DFT results

SiO₂(101) in the α-cristobalite phase functionalized with Si-H groups at 4.9 nm⁻², HfCl4 adsorbed, lateral cell area: 1.63 nm²; transition-state theory on optB88-vdW//r2SCAN+rVV10 (remark: not checked against measurements); log10 of the molecular desorption rate constant in s⁻¹ at 150 °C 11.4; log10 of the molecular desorption rate constant in s⁻¹ at 250 °C 12.3; log10 of the molecular desorption rate constant in s⁻¹ at 350 °C 12.9
bare Ru(0001) slab, tetrakis(dimethylamido)hafnium adsorbed on a full inhibitor layer of isopropanol (bound by iPrOH → C3H7O* + ½ H2; 3.8 per nm²), lateral cell area: 1.57 nm²; transition-state theory on optB88-vdW//r2SCAN+rVV10 (remark: not checked against measurements; with estimated vibrations); log10 of the molecular desorption rate constant in s⁻¹ at 150 °C 11.1; log10 of the molecular desorption rate constant in s⁻¹ at 250 °C 12.7
bare W(110) slab, dichlorobis(cyclopentadienyl)hafnium adsorbed on a full inhibitor layer of acetic acid (bound by AcOH → C2H3O2* + ½ H2; 7.4 per nm²), less one molecule per cell,, lateral cell area: 1.48 nm²; transition-state theory on optB88-vdW//r2SCAN+rVV10 (remark: not checked against measurements; with estimated vibrations); log10 of the molecular desorption rate constant in s⁻¹ at 150 °C 12.3
β-phase Si₃N₄ (0001) facet with areal densities [Cl] = 6.0 nm⁻² and [NH] = 6.0 nm⁻², aniline adsorbed, lateral cell area: 1.50 nm²; transition-state theory on HSE06-D3(BJ)//r2SCAN+rVV10 (remark: not checked against measurements); log10 of the molecular desorption rate constant in s⁻¹ at 150 °C 12.2; log10 of the molecular desorption rate constant in s⁻¹ at 250 °C 13.0